Computed values

tetragonal Ca₂Mg₅Y (I4/mmm); DFT-PBEsol; bulk modulus K 33 GPa
LaRhPdGa2 (I-4m2), Ge substituting for Ga, 1 in 10; DFT-r2SCAN; mean density of states in a window of roughly ±0.4 eV centred on E_F 0.598 states/eV per atom